Simulation summary

## IrZnB [P2_1/m]
r2SCAN results
mean interband ε2 from 800 to 2500 nm: 11

## Ta3V8Mo [P3m1]
r2SCAN results
mean interband ε2 from 800 to 2500 nm: 49

## Cu2NbGe [P4/mmm]
r2SCAN results
mean interband ε2 from 800 to 2500 nm: 18

## Y2Pd14B5 [I4_1/amd]
r2SCAN results
mean interband ε2 from 800 to 2500 nm: 42

## CaIr6Ge3Si [P-6m2]
r2SCAN results
mean interband ε2 from 800 to 2500 nm: 29

## La3Zn4Si2 [C2/m]
r2SCAN results
mean interband ε2 from 800 to 2500 nm: 27

## Hf2AlGe4 [P-4m2]
r2SCAN results
mean interband ε2 from 800 to 2500 nm: 36

## YRh6Sb4 [P-6m2]
r2SCAN results
mean interband ε2 from 800 to 2500 nm: 24

## Ti2IrPd2PtAl2 [P-4m2]
r2SCAN results
mean interband ε2 from 800 to 2500 nm: 32

## LaMgNiSn2 [P4/nmm]
r2SCAN results
mean interband ε2 from 800 to 2500 nm: 23

## LaRuZn [P2_1/c]
r2SCAN results
mean interband ε2 from 800 to 2500 nm: 38

## NbMoS3 [P2_1/m]
r2SCAN results
mean interband ε2 from 800 to 2500 nm: 13

## ThTcAl [Pnma]
r2SCAN results
mean interband ε2 from 800 to 2500 nm: 42

## SrIrGa [C2/m]
r2SCAN results
mean interband ε2 from 800 to 2500 nm: 21

## RhVO4 [Cmmm]
r2SCAN results
mean interband ε2 from 800 to 2500 nm: 9.8

## ScZn5 [P6/mmm]
r2SCAN results
mean interband ε2 from 800 to 2500 nm: 21

## Sc3Ru2Si4 [C2/m]
r2SCAN results
mean interband ε2 from 800 to 2500 nm: 32

## La6P5S [C2/m]
r2SCAN+rVV10 results
mean interband ε2 from 800 to 2500 nm: 0.66

## NbWSi [Pnma]
r2SCAN results
mean interband ε2 from 800 to 2500 nm: 44

## Hf4PdAu [P4/mmm]
r2SCAN results
mean interband ε2 from 800 to 2500 nm: 35

## CsCl-type YMg
r2SCAN results
mean interband ε2 from 800 to 2500 nm: 18

## Nb4SiBi2 [I4/mcm]
r2SCAN results
mean interband ε2 from 800 to 2500 nm: 28

## YbAuGaAl2 [I4mm]
r2SCAN results
mean interband ε2 from 800 to 2500 nm: 32

## ZnZrTe2 [Amm2]
r2SCAN results
mean interband ε2 from 800 to 2500 nm: 21